Computed values

BiSb2ScTe6, substitutional Cd impurity at the Sb site (Cd_Sb) (site 1 of 2) in a sheet, 1 in 4 by DFT-PBEsol → calculated largest energy gap near the Fermi level 0.696 eV, calculated ε(lowest unoccupied) − ε(highest occupied) 0.000 eV
HfZrTi2N4 [Pmmm], neutral Hf vacancy, 32-atom cell by DFT-r2SCAN → average outward displacement of the defect's nearest neighbors 0.035 Å, largest atomic shift in the host crystal 0.137 Å
AlCdGa3MgO8 [#160] by DFT (LDA) → energy relative to the composition-weighted average of CdMgGa4O8 and CdMgAl4O8 in their F-43m forms 3.612 meV/atom
MnHgSeTe [P3m1], (11-20) surface, 8.8 Å film by DFT (LDA) (remark: not the ground state) → total magnetic moment per atom 1.25 μB/atom
LiMg2Pt [#225], neutral Mg vacancy defect (Vac_Mg), 32-atom cell, from the pure elements by DFT-r2SCAN → defect formation enthalpy ΔHf 1.27 eV
MoS4W [#187], neutral Mo vacancy defect (Vac_Mo), under +2% of biaxial strain in the (0001) plane, 24-atom cell, from the pure elements by PBE+D3(BJ) → defect formation enthalpy ΔHf 6.88 eV
BaFe2Se3 [#62] by DFT-PBE (remark: not the ground state; doubtful: it includes the strain energy of another functional's geometry) → E_f -0.78 eV atom⁻¹
Al3Ga2N8Sc3 [#6] by DFT-r2SCAN → mean atomic volume 12.0 Å3/atom
Nb2S5SeTe2W2 [#6] by r2SCAN+D3(BJ) → density ρ 6.875 g/cc, average nearest-neighbor distance 2.492 Å, lattice parameter along the a axis 5.770 Å, b-axis lattice constant 3.300 Å, cell length c 13.30 Å, lattice parameter β (conventional cell) 90.98 deg
Au3Mg2 [#164], substitutional Pb impurity at the Mg site (Pb_Mg), 8.33% Pb by PBEsol+D3(BJ) → DOS within ~0.4 eV of EF 0.308 states/eV per atom
IrPtPd2Si4 [Pm], neutral Ir vacancy, 32-atom cell, from the pure elements by SevenNet-0 (machine-learned potential) → defect formation enthalpy ΔHf 1.88 eV
C2SiZr [#160], (11-20) surface, 8.2 Å film by DFT-HSE06 → ionization potential 4.04 eV
AlCl4Cr3O4 [#38], two-dimensional structure, 1 layer by DFT (LDA) (remark: doubtful) → ionization potential 5.75 eV
fcc cobalt, (110) surface, 10.0 Å film by EAM (force field) → specific surface energy 2.59 J m-2 [measured: Co (Fm-3m): mean surface energy 2.282 J/m² (high temperature, near melting point)]
GePt3Si [#63] by RPBE (remark: doubtful: it includes the strain energy of another functional's geometry) → energy relative to the composition-weighted average of Pt3Ge2 and Pt3Si2 in their Cmcm forms -13.14 meV/atom
Pt2Mo-type Ni2V, (100) surface, 3.8 Å film by MEAM (force field) → specific surface energy 2.38 J m-2